formula & space group & case & theory & remark & calculated band gap [eV] \\
\hline
TiGeO4 & I-4m2 & - & LDA & - & 2.40 \\
ordered AlP0.5Sb0.5 & R3m & at p = 4 GPa & PBEsol & doubtful: the gap is so narrow that the bands may be crossed or inverted & 0.10 \\
Mg4Hg2SeTe5 & P3m1 & uniaxial [11-20] strain of +1.6% & r2SCANh & - & 0.72 \\
Fr2CuAgO4 & Amm2 & +3% uniaxial strain along [100], other dimensions held & DD-r2SCANH & - & 3.82 \\
NbNiCd & F-43m & - & r2SCAN & - & 0.00 \\
HfCo2Si2 & I4/mmm & - & MS0 & - & 0.00 \\
CuRhW2 & I4/mmm & - & SOGGA & - & 0.00 \\
Al2Cd2Se3Te2 & P-3m1 & - & rVV10 & - & 0.75 \\
ordered AlP0.75Sb0.25 & Amm2 & uniaxial ε_[100] = -3.6%, ε_⊥ = 0 & B3PW91 & - & 0.96 \\
Zn5S3SeTe & Imm2 & - & DD-RSH-CAM & - & 2.43 \\
InB2AlSb4 & R3m & - & r2SCAN & - & 0.00 \\
Li2RbCsSe2 & P4mm & - & HSE06 & - & 3.40 \\